Computed values

When HfTi4Se10 (P-3m1) (pressurized to 4.5 GPa) is calculated with PBE+D3(BJ), the density of electronic states g(E) within roughly 0.4 eV on either side of the Fermi level is 0.300 states/eV per atom.
When KYAg10 (P6/mmm) (+0.8% uniaxial strain parallel to [1-100]) is calculated with PBEsol, the density of electronic states g(E) within roughly 0.4 eV on either side of the Fermi level is 0.415 states/eV per atom, the strain energy is 0.249 meV/atom and the uniaxial stress (tension positive) is 0.527 GPa.
When W6CdSiSe6 (P-6) is calculated with GFN1-xTB (tight binding), the density of electronic states g(E) within roughly 0.4 eV on either side of the Fermi level is 0.115 states/eV per atom.
When WAl4 (Cm) (+0.5% uniaxial strain parallel to [001]) is calculated with r2SCAN, the density of electronic states g(E) within roughly 0.4 eV on either side of the Fermi level is 0.258 states/eV per atom.
When SnZrNb2S8 (P3m1) ((0001)-plane biaxial strain: -1.6%) is calculated with r2SCAN+D3(BJ)+SOC, the density of electronic states g(E) within roughly 0.4 eV on either side of the Fermi level is 0.309 states/eV per atom.
We ran PBEsol on SnSi5C3Ge3 (P3m1) and found that its density of electronic states g(E) within roughly 0.4 eV on either side of the Fermi level is 0.142 states/eV per atom.
When NbSn3S8 (R-3m) is calculated with BLYP (remark: doubtful), the density of electronic states g(E) within roughly 0.4 eV on either side of the Fermi level is 0.352 states/eV per atom.
We ran GFN1-xTB (tight binding) on WTi2VS8 (Cmm2) (+1.2% biaxial strain in the (001) plane) (remark: doubtful: it relaxed to a cell whose proportions differ from the given one's by over 8%) and found that its density of electronic states g(E) within roughly 0.4 eV on either side of the Fermi level is 1.364 states/eV per atom, its strain energy is 2.373 meV/atom and its average in-plane stress (tensile positive) is 1.688 GPa.
We ran PBEsol on La4Sb3 (I-43d) (remark: doubtful) and found that its density of electronic states g(E) within roughly 0.4 eV on either side of the Fermi level is 0.944 states/eV per atom.
We ran PBE on VNbO4 (I41md) (spins ferromagnetic) and found that its density of electronic states g(E) within roughly 0.4 eV on either side of the Fermi level is 0.358 states/eV per atom, its spin polarization ratio near the Fermi energy is 90.44 % and its highest spin magnetic moment among all atomic sites is 1.960 Bohr magnetons.
We ran PBE on Ta3Nb5N8 (P3m1) ((0001) plane strained biaxially by -2.4%, remaining dimensions unchanged) and found that its density of electronic states g(E) within roughly 0.4 eV on either side of the Fermi level is 0.096 states/eV per atom.
We ran PBE on NaLiSn4O6 (P-3m1) (with the lattice vectors of NaLiTi4O6) (remark: doubtful) and found that its density of electronic states g(E) within roughly 0.4 eV on either side of the Fermi level is 0.277 states/eV per atom.
When TaSiC2 (P3m1) (P3m1 ordered phase, 38% dissimilar pairs) is calculated with PBEsol, the density of electronic states g(E) within roughly 0.4 eV on either side of the Fermi level is 0.315 states/eV per atom and the relative energy E_rel (reference: P63mc ordering) is -43.96 meV/atom.
We ran PBE on CsW2N6 (Fd-3m) (pressurized to 7.5 GPa) and found that its density of electronic states g(E) within roughly 0.4 eV on either side of the Fermi level is 0.947 states/eV per atom.
We ran optB86b-vdW on LaPbAlNbO6 (I-4m2) (remark: doubtful) and found that its density of electronic states g(E) within roughly 0.4 eV on either side of the Fermi level is 0.392 states/eV per atom.
We ran PBEsol on KCoNiIn9 (P-6m2) (remark: doubtful: the k-mesh, or the interpolation on it, may be too coarse) and found that its density of electronic states g(E) within roughly 0.4 eV on either side of the Fermi level is 0.324 states/eV per atom.